[GGA-PBEsol] cubic NiRbF3 in Pm-3m, no. 221: formation energy = -2.1 eV per atom
[GGA-PBEsol] RuIr5Ta2Si4 in I4/mmm, no. 139: formation energy = -0.6 eV per atom
[LDA] BiSc3N in Pm-3m, no. 221 (remark: doubtful: it includes the strain energy of another functional's geometry): formation energy = -1.3 eV per atom
[GGA-PBEsol] PdCo2Fe in P4/mmm, no. 123: formation energy = 0.0 eV per atom
[GGA-PBEsol] CsRbPdH4 in I-4m2: formation energy = -0.3 eV per atom
[rVV10] V2SSe3 in Pmm2: formation energy = -0.7 eV per atom
[LDA] ordered Al1.25Ga0.75NAs in Cm, no. 8 (remark: doubtful: it includes the strain energy of another functional's geometry): formation energy = -0.4 eV per atom
[N12] RuBa2LiO6 in Fm-3m, no. 225: formation energy = -1.8 eV per atom
[rev-vdW-DF2] Sn3InAu3 in R-3, no. 148 (remark: doubtful: it includes the strain energy of another functional's geometry): formation energy = -0.1 eV per atom
[GGA-PBEsol] Pb3ZrTi2O9 in Pm: formation energy = -2.4 eV per atom
[MACE-MPA-0 (machine-learned potential)] ordered Rb0.5Li0.5O3 in C2/m, no. 12 (remark: doubtful: it relaxed to a cell whose proportions differ from the given one's by over 8%): formation energy = -0.8 eV per atom
[PET-OMat-S (machine-learned potential)] SnAu4Ca in F-43m, no. 216: formation energy = -0.4 eV per atom
[r²SCAN] AgPt6Zr in Amm2, no. 38: formation energy = -0.6 eV per atom
[PET-OMat-S (machine-learned potential)] MoNbC2 in P-6, no. 174: formation energy = -0.2 eV per atom
[GGA-PBEsol] AlB2N2As in P3m1, no. 156: formation energy = -0.4 eV per atom
[PBEsol+SOC] Sn2MgSb2 in R-3m, no. 166 (remark: doubtful: it includes the strain energy of another functional's geometry): formation energy = -0.1 eV per atom